DFT results

compound & space group & case & theory & shortest Mg–O interatomic distance [Å] & interatomic distance r_Mg–O (2nd nearest O) [Å] & distance between Mg and its 3rd closest O neighbor [Å] & d(Mg–O) for the 4th nearest O atom [Å] & d(Mg–O) for the 5th nearest O atom [Å] & d(Mg–O) for the 6th nearest O atom [Å] \\
\hline
monoclinic HfO2 & P21/c & Mg on Hf's site, charge +1, 1 unpaired electron & r²SCAN & 2.02 & 2.03 & 2.03 & 2.06 & 2.15 & 2.23 \\